Calculated properties

crystal, space group, case, method, result
Hf₂SSe₂Te, P3m1, +1.12% [112̄0]/[0001] shear strain, r²SCAN+D3(BJ), strain-induced change in total energy 0.103 meV atom⁻¹; τ_shear 0.115 GPa
Pb2CeWS6, P4/mmm, -, PBEsol, spin polarization near the Fermi level 29.32 %
rubidium niobate, Amm2, in the KNbO₃ lattice, GW (G0W0@PBE), calculated energy band gap 3.08 eV
Ga₄TeSe₃, P3m1, -0.75% [11̄00] uniaxial strain, PBE+D4, me* 0.09 m₀